Calculations on trigonal TaMo2Si2C5 (P3m1) with revTPSS (remark: doubtful: it includes the strain energy of another functional's geometry) yield a ΔH_f of 0.14 eV per atom.

Calculations on cubic Fe3Sn (Pm-3n) with PBEsol yield a ΔH_f of 0.07 eV per atom.